Computed values

1. NiAl (CsCl-type) Σ7(321)[-111] STGB with Mn substituted for Ni, boundary loaded with 1.09 solute atoms per nm²: PBEsol + Landauer transport (remark: the same calculation in r2SCAN missed its lab check on pure metals' clean boundaries; what a magnetic solute adds depends strongly on the functional; may not be converged) specific resistance of one spin channel alone (spin up) 1.41 fΩ m², specific resistance of one spin channel alone (spin down) 1.77 fΩ m²
2. Co at the Σ3 (112)[1-10] symmetric tilt grain boundary in fcc Ir, substituting for Ir, 2.76 solute atoms per nm²: LDA + Landauer transport (remark: the same calculation in r2SCAN missed its lab check on pure metals' clean boundaries; the functionals differ widely on the added resistance; what a magnetic solute adds depends strongly on the functional; the functionals differ on the solute's moment; may not be converged) specific resistance of one spin channel alone (spin up) 1.25 fΩ m², specific resistance of one spin channel alone (spin down) 1.14 fΩ m²